amorphous In-Zn-O with In:Zn = 5:1, In atom (bonded to 6 O at 2.10 to 2.29 Å) (the lower in coupling of 2 such), defect-free, quenched sample 6 by HSE06 on r2SCAN geometries (remark: such values missed their lab check, which had only other elements; a learned potential made the glass) => ¹¹⁵In NQCC (C_Q) -151 MHz
AlN(0001) surface with three F atoms per four surface Al atoms, C atom (bonded to 3 H and Ga) of intact adsorbed GaMe3, coverage 1.00 per nm² by r2SCAN ΔSCF on r2SCAN+rVV10 geometries (remark: not checked against measurements; the slab has an unscreened polarization field; at best metastable, as a reacted form is lower; a bond of the surface opens) => C 1s BE shift relative to C coordinated to 3 H and one Ga in trimethylgallium (TMG) vapor -0.05 eV, initial-state contribution to the C 1s core-level shift relative to C bonded to 3 H and Ga in gaseous GaMe3 0.86 eV, final-state part of the C 1s binding-energy shift vs. C bonded to 3 H and Ga in gas-phase TMGa -0.91 eV
initially clean In₀.₅Ga₀.₅As(110) after adsorption of 12.3 Cl atoms per nm², reaction 1/2 Cl2(g) → Cl(surface), 1.46 nm² cell by r2SCAN+rVV10 (remark: this method missed its lab check on metals; a rebuilt layer, which a real surface needn't reach; the alloy is an ordered stand-in) => coverage-averaged reaction energy, 0 → this coverage -1.67 eV, average reaction energy from 11.0 per nm² to this coverage -1.26 eV
amorphous 2:3:1 indium-gallium-zinc oxide, Zn atom (bonded to 5 O at 1.95 to 2.42 Å), defect-free, quenched sample 7 by r2SCAN (remark: such values missed their lab check; a learned potential made the glass) => ⁶⁷Zn quadrupolar coupling constant C_Q -20.7 MHz, EFG asymmetry parameter η 0.32
amorphous Ta2O5, reaction Ta-O + CH3OH → Ta-OCH3 + H-O of one molecule with one Ta-O bond, at one 1.97 Å bond picked for a low transition state and for a low product, with the attacked Ta bonded to 6 O, and the leaving O to 2 Ta at an angle of 171° to the bond by rev-vdW-DF2 on r2SCAN+rVV10 geometries (remark: barely checked against measurements; a learned potential made the glass; other bonds change too; probably about 0.2 eV too low, to judge by coupled cluster on molecules; the search is unsure in glasses with a metal; the attacked bond doesn't fully break) => energy of the activated complex relative to the free gas and the bare glass 0.37 eV, E_TS − E(lowest state of the molecule beside the bond) 0.36 eV
gas-phase dissociation SbH(iPr)2⁺ → SbH(iPr) + iPr⁺ by ωB97M-V//ωB97X-D3(BJ) (remark: not checked against measurements) => energy change on dissociation at 0 K 1.64 eV
CH₂CHC* dissociation to CHCHC* + H* at the (111) surface of platinum by harmonic transition-state theory on optB88-vdW//rev-vdW-DF2 (remark: the same calculation in rev-vdW-DF2 missed its lab check on barriers) => base-10 logarithm of the forward reaction rate constant in s⁻¹ at 200 °C 1.8, base-10 logarithm of the forward reaction rate constant in s⁻¹ at 300 °C 3.8, base-10 logarithm of the forward reaction rate constant in s⁻¹ at 400 °C 5.3, log10 of the reverse rate constant in s⁻¹ at 300 °C, per site at unit coverages 6.7
F-doped amorphous Ga-Zn-O (one F_O, Ga:Zn = 5:1), mean over sites by HSE06 (remark: a learned potential made the glass; not checked against measurements; a lower hop is often missed; one hop doesn't show how mobile it is) => minimum F jump barrier, charge state +1 1.29 eV